We ran SevenNet-0 (machine-learned potential) on Ba₂InSnP (P2₁/m, no. 11) and found that its G_VRH is 11.06 GPa, its Young's modulus E in the Hill approximation is 29.13 GPa, its Poisson's ratio (Voigt–Reuss–Hill average) is 0.317, its longitudinal sound velocity vl (polycrystalline) is 2.827 km/s, its isotropic aggregate VS is 1.463 km/s and its θD from elastic constants is 149.6 K.